Calculated properties

GGA-PBEsol gives LaInSi (Pmmm) a density of states within about 0.2 eV of the Fermi energy of 0.347 states/eV per atom, an orientationally averaged unscreened plasma frequency of 2.864 eV and a ⟨ρλ⟩ (orientational average) of 33.36 10⁻¹⁶ Ω m².
PET-OMat-S (machine-learned potential) predicts that GaPdRuTi (I-4m2) has a cell volume per atom of 15 Å³ per atom.